Simulation summary

The (100) surface of H2MnOCl2 (Pnma) (4.4 Å film) was studied in r2SCAN, where its calculated VBM–CBM gap equals 3.00 eV.
Mo1 Pd8 (I4/mmm, No. 139) was studied in TM, where its calculated VBM–CBM gap equals 0.00 eV.
ordered CsK0.5Rb0.5Te3 (Cm, No. 8) was studied in r2SCANh, where its calculated VBM–CBM gap equals 1.34 eV.
Within HSE06, Br2 Hf1 I4 Tl2 (C2/m, No. 12) is found to have a calculated VBM–CBM gap of 3.09 eV.
Within r2SCAN+SOC, the (001) surface of C1 Sb2 Ti4 (I4/mmm, No. 139) (7.0 Å thick) is found to have a calculated VBM–CBM gap of 0.00 eV.
Within HSE06, a (100) slab of In3 Mg1 Y4 (~10 Å thick ({110} of the parent cubic lattice), outermost In replaced by Ga) is found to have a calculated VBM–CBM gap of 0.00 eV.
Within HSE06, a (100) slab of Ni6 Sc2 Si1 (about 8 Å thick, orientation given in the ordered crystal's axes, with platinum in place of the outermost nickel) is found to have a calculated VBM–CBM gap of 0.00 eV.
Within vdW-DF3-opt2, Ag1 Au1 Bi1 In1 Sn1 (P3m1, No. 156) is found to have a calculated VBM–CBM gap of 0.00 eV.
Within HISS, the (100) surface of Ga2 Rh2 Y1 (P4/nmm, No. 129) (8.4 Å thick) is found to have a calculated VBM–CBM gap of 0.00 eV.
Within LDA, a free-standing 2D crystal of yttrium bromide (R-3, No. 148) (4L) is found to have a calculated VBM–CBM gap of 3.70 eV.
The (100) surface of Al1 Cs1 H2 (Cmcm, No. 63) (8.9 Å thick) was studied in vdW-DF3-opt2, where its calculated VBM–CBM gap equals 0.00 eV.
F6 Mg1 Zn2 (P-31m, No. 162) was studied in HSEsol, where its calculated VBM–CBM gap equals 6.74 eV.
Within HISS, the (100) surface of Cd1 K2 S4 Sn1 (C2, No. 5) (14.2 Å thick) is found to have a calculated VBM–CBM gap of 3.38 eV. Measurements on bulk Cd1 K2 S4 Sn1 (monoclinic) find a band gap of 2.2 eV.
Within HSE06, the (110) surface of Cs2ThH2S4 (P-1) (9.8 Å film) is found to have a calculated VBM–CBM gap of 3.60 eV.
The (010) surface of Be1 S2 Zn1 (Pmn21, No. 31) (7.2 Å thick) was studied in HSE06, where its calculated VBM–CBM gap equals 4.15 eV.
ordered ScZr1.5Ti0.5NbC4 (C2/m, No. 12) was studied in HSE12s+SOC, where its calculated VBM–CBM gap equals 0.00 eV.
SrIr4In6 (I-42m) was studied in r2SCAN, where its calculated VBM–CBM gap equals 0.00 eV.
Within HSE06, the (10-11) surface of LiSnAs (R-3m) (7.2 Å film) is found to have a calculated VBM–CBM gap of 0.78 eV.
Within PBEsol, MgMn2F6 (R-3) is found to have a calculated VBM–CBM gap of 2.28 eV.
Within HSE06, RuC2 (Pmmn) is found to have a calculated VBM–CBM gap of 0.00 eV.
The (11-20) surface of ordered Na0.5Li0.5O (P63/mmc, No. 194) (4.9 Å thick) was studied in HISS, where its calculated VBM–CBM gap equals 4.33 eV.
Within HSE06, the (100) surface of Cd1 Hg2 S1 Te2 (Cmc21, No. 36) (13.3 Å thick) is found to have a calculated VBM–CBM gap of 1.52 eV.
Within WC, a (10-10) film of Ca3Mg3In2Ga (about 14 Å thick (on the ordered crystal's own axes)) is found to have a calculated VBM–CBM gap of 0.00 eV.
Within r2SCAN, the (311) surface of L12 FePd3 (4.6 Å thick) is found to have a calculated VBM–CBM gap of 0.00 eV. As measured, bulk FePd3 (Pm-3m) has a band gap of 0 eV (a metal, no gap).